We ran TPSS on Cu2AlBO4 in I-4 (remark: doubtful: it includes the strain energy of another functional's geometry) and found that its heat of formation is -1.71 eV per atom.
We ran DFT-PBEsol on Mg3HgZn3O7 in R3m and found that its heat of formation is -1.80 eV per atom.
We ran DFT-r2SCAN on Ta4Ru5Ag in C2/m and found that its d_avg (Ta site to first-shell neighbours) is 2.835 angstrom.
When Cr5Ga2C3 in R-3m (at 8 GPa) is calculated with DFT-r2SCAN, the mean atomic volume is 10.1 Å³ per atom.
We ran PET-OMat-S (machine-learned potential) on Rb2InAsBr6 in R-3 and found that its heat of formation is -1.17 eV per atom.
When Cr2P in Pnma is calculated with DFT-PBEsol, the theoretical density is 6.516 g/cm3, the nearest-neighbor distance averaged over all atoms is 2.278 angstrom, the a is 5.651 angstrom, the length of lattice vector b is 3.575 angstrom, the lattice constant c is 6.809 angstrom and the d_avg (Cr site to first-shell neighbours) is 2.596 angstrom.
We ran DFT-PBEsol on SnHg2STe2 in P-3m1 and found that its calculated band-gap energy is 0.00 eV.
We ran DFT-PBEsol on TbTe in Fm-3m ((110)-plane biaxial strain: +2%) (remark: doubtful: the cells may be in different spin or electronic states, so their differences needn't come from the stated change) and found that its strain perpendicular to the (110) plane is -1.715 %.
We ran HSE06@PBE on BaGa2Te4 in Cccm and found that its calculated band-gap energy is 1.24 eV.
When Pb2B2SiO7 in P-421m is calculated with SCAN, the effective mass of electrons is 1.04 mₑ.
When FeCo2Zn3 in Cmmm is calculated with PET-OMat-S (machine-learned potential), the mean atomic volume is 12.4 Å³ per atom.
We ran SCAN+rVV10 on Pd2Sn3Pb in Pn-3m (remark: doubtful) and found that its average DOS within approximately ±0.4 eV of the Fermi level is 0.387 states/eV per atom.
When Fe2AlGe in Fmm2 (↑↓↑↓ spin stacking of (001) planes) is calculated with DFT-r2SCAN (remark: doubtful), the electron spin polarization in an energy window around E_F is -26.90 %.
When VRh in Pmma is calculated with DFT-r2SCAN, the theoretical density is 9.537 g/cm3, the nearest-neighbor distance averaged over all atoms is 2.615 angstrom, the a is 12.96 angstrom, the length of lattice vector b is 2.718 angstrom, the lattice constant c is 4.563 angstrom and the average nearest-neighbor distance at the 12-coordinate V site is 2.667 angstrom.
When Cs4CrS4 in I-42m is calculated with MS2 (remark: doubtful: it includes the strain energy of another functional's geometry), the heat of formation is -1.17 eV per atom.
We ran B1WC on GaBN2 in P-4m2 (+2% uniaxial deformation along [110], cell otherwise fixed) and found that its calculated band-gap energy is 4.23 eV.
We ran DFT (LDA) on Zr4Ru in R-3m (remark: doubtful: it includes the strain energy of another functional's geometry) and found that its heat of formation is -0.23 eV per atom.
When CrMnAl2 in P4/mmm is calculated with DFT-PBEsol, the magnetic moment per atom is 0.78 Bohr magnetons per atom.
When Fe3B in Pnma (uniaxial [001] strain of +1%) is calculated with DFT-PBEsol, the mean atomic volume is 9.3 Å³ per atom.
When VFeAs2 in Pmc21 is calculated with PBEsol+SOC, the average DOS within approximately ±0.2 eV of the Fermi level is 0.939 states/eV per atom, the largest local magnetic moment (spin contribution) is 1.529 μB and the maximum magnitude of the site-projected orbital moment is 0.051 μB.
When TaW3S7Te in P3m1 is calculated with HSE06+D3(BJ) (remark: doubtful: it includes the strain energy of another functional's geometry), the heat of formation is -0.90 eV per atom.
We ran DFT-PBEsol on Ti2IrGa3 in R-3m (constrained to the Hf2IrGa3 lattice) and found that its average DOS within approximately ±0.2 eV of the Fermi level is 0.726 states/eV per atom.
We ran DFT-HSE06 on CaNbS3 in Pm-3m (remark: doubtful: it includes the strain energy of another functional's geometry) and found that its heat of formation is -1.26 eV per atom.
We ran DFT-r2SCAN on K2LaReN4 in I-4 and found that its effective mass of electrons is 0.96 mₑ.